## Ba3Cr2WO9 (space group P63/mmc), (10-12) surface, ending in Ba (out of BaO2) over half a plane of Ba, 2 O (out of BaO2), Cr, 2 O, O, Ba, Cr2W2O8, Ba, O, 2 O, Cr and BaO2, from the bulk band edges
DFT-HSE06 results
ionization potential: 4.30 eV

## Zr2Sb2S7 (space group Imm2), (010) surface, ending in S over Sb and 2 S, from the bulk band edges
r2SCAN+rVV10 results
ionization potential: 6.12 eV